GaSb/CdS0.0625Se0.9375 on GaSb(110) by HSE06 with spin–orbit coupling (remark: this method failed a lab check: barrier for electrons) => ΔE_c (second layer relative to the first layer) -0.688 eV
InAlP (In fraction 0.9375)/InAs heterostructure, pseudomorphic on InP(001) by HSE06 with spin–orbit coupling => ΔE_c (second layer relative to the first layer) -0.558 eV, ΔE_v (first layer relative to the second layer) -0.607 eV, theoretical band gap E_g of the first layer 1.483 eV, theoretical band gap E_g of the second layer 0.319 eV
BiAlO3/La0.5Bi0.5AlO3 heterostructure, pseudomorphic on LSAT(001) by a dielectric-dependent hybrid with spin–orbit coupling (remark: this method failed a lab check: barrier for electrons) => ΔE_c (second layer relative to the first layer) 1.250 eV
InGaP (In fraction 0.5)/AlGaAs (Al fraction 0.9375) heterostructure, pseudomorphic on GaAs(001) by HSE06 with spin–orbit coupling => ΔE_c (second layer relative to the first layer) -0.016 eV, ΔE_v (first layer relative to the second layer) 0.044 eV, theoretical band gap E_g of the first layer 1.940 eV, theoretical band gap E_g of the second layer 1.968 eV
In0.3125Ga0.6875As0.75P0.25/InGaP (In fraction 0.625) heterostructure, pseudomorphic on GaAs(001) by HSE06 with spin–orbit coupling => ΔE_c (second layer relative to the first layer) 0.176 eV, ΔE_v (first layer relative to the second layer) 0.408 eV, theoretical band gap E_g of the first layer 1.161 eV, theoretical band gap E_g of the second layer 1.745 eV
SrSnO3/PbTiO3 heterostructure, pseudomorphic on PbTiO3(001) by a dielectric-dependent hybrid with spin–orbit coupling (remark: this method failed a lab check: barrier for electrons) => ΔE_c (second layer relative to the first layer) -0.307 eV
CdTe/Hg0.5Cd0.5Te on Hg0.5Cd0.5Te(001) by HSE06 with spin–orbit coupling => ΔE_c (second layer relative to the first layer) -0.588 eV, ΔE_v (first layer relative to the second layer) -0.247 eV, theoretical band gap E_g of the first layer 1.262 eV, theoretical band gap E_g of the second layer 0.426 eV
K0.5Na0.5Ta0.5Nb0.5O3/LaAl0.25Sc0.75O3 on K0.5Na0.5Ta0.5Nb0.5O3(001) by a dielectric-dependent hybrid with spin–orbit coupling (remark: this method failed a lab check: barrier for electrons) => ΔE_c (second layer relative to the first layer) 2.927 eV